Within DFT (PBEsol), ordered Ga$_{0.75}$Al$_{0.25}$As (space group R3m, #160) (+4.5% uniaxial strain along [1-100]) (remark: doubtful: the gap is so narrow that the bands may be inverted) is found to have an average electron effective mass of 0.03 mₑ.

Within DFT (r2SCAN), InGaScAlO6 (space group Cm) (-1.2% biaxial strain in the (001) plane) is found to have an average electron effective mass of 0.37 mₑ.

Within PBE+D3(BJ), MgSr$_2$BaGe$_2$O$_8$ (space group P$\bar{3}$m1, #164) (-4.5% biaxial strain in the (0001) plane) is found to have an average electron effective mass of 0.39 mₑ.

YGaAlN3 (space group Imm2) was studied in DFT-LDA (remark: doubtful), where its average electron effective mass equals 0.21 mₑ.

Within r²SCAN+D3(BJ), ordered Ga$_{1.5}$Al$_{0.5}$BN$_3$ (space group Cm, #8) is found to have an average electron effective mass of 0.37 mₑ.

ordered In$_{0.4}$Sc$_{0.6}$N (space group Immm, #71) was studied in DFT (PBE) (remark: doubtful), where its average electron effective mass equals 0.47 mₑ.

VTaO$_5$ (space group Pmm2, #25) was studied in DFT-LDA, where its average electron effective mass equals 2.03 mₑ.

InYN$_2$ (space group P4/nmm, #129) was studied in DFT (PBEsol), where its average electron effective mass equals 0.27 mₑ.

Within DFT (PBE), In$_2$AgRbBr$_8$ (space group P$\bar{1}$, #2) is found to have an average electron effective mass of 0.39 mₑ.

Within DFT (PBE), PbSnCa$_4$O$_8$ (space group P2/m, #10) (-1% biaxial strain in the (100) plane) is found to have an average electron effective mass of 0.43 mₑ.

NaSbF$_4$ (space group R$\bar{3}$m, #166) was studied in RPBE (remark: doubtful), where its average electron effective mass equals 1.38 mₑ.

TaScO$_4$ (space group I4$_1$md, #109) was studied in DFT (r2SCAN), where its average electron effective mass equals 0.97 mₑ.

Within PBE+D3(BJ), 3R-WS$_2$ is found to have an average electron effective mass of 0.53 mₑ.

Within rSCAN, defect chalcopyrite Ga$_2$CdTe$_4$ (space group I$\bar{4}$, #82) is found to have an average electron effective mass of 0.31 mₑ.

Experimentally, Si3N4 (amorphous) has an electron mass of 0.5 m_e (film, approximate value). Within DFT (PBEsol), willemite-II Si$_3$N$_4$ (-4.5% biaxial strain in the (110) plane) is found to have an average electron effective mass of 0.57 mₑ.

Within DFT (PBE), a 2D form of CdI$_2$ (-2% biaxial strain in its plane) is found to have an average electron effective mass of 0.48 mₑ.

AlGa$_2$B$_3$N$_6$ (space group R3, #146) (at 1.5 GPa) was studied in DFT-LDA, where its average electron effective mass equals 0.44 mₑ.

α-V2O5 (space group Pmmn) (+3% biaxial strain in the (100) plane) was studied in DFT (r2SCAN), where its average electron effective mass equals 3.05 mₑ.

Within DFT (r2SCAN), Zn5S3Se2 (space group R3m) is found to have an average electron effective mass of 0.17 mₑ.

Ta$_2$LuLaO$_8$ (space group C2, #5) was studied in DFT-LDA, where its average electron effective mass equals 1.41 mₑ.

Within PBE+D3(BJ), ordered GaTe$_{0.25}$Se$_{0.5}$S$_{0.25}$ (space group P3m1, #156) is found to have an average electron effective mass of 0.11 mₑ.

ZrAl$_2$SrO$_6$ (space group I$\bar{4}$2m, #121) was studied in LAK, where its average electron effective mass equals 1.24 mₑ.

AsTaO4 (space group Pnna) was studied in DFT (PBE) (remark: doubtful), where its average electron effective mass equals 0.89 mₑ.

Within DFT (PBE), ordered GaP$_{0.5}$As$_{0.5}$ (space group P3m1, #156) is found to have an average electron effective mass of 0.16 mₑ.